Computed values

Within PET-OMAD-S (machine-learned potential), La6Al2CO (Fm-3m) is found to have a cell volume per atom of 26.3 Å³ per atom.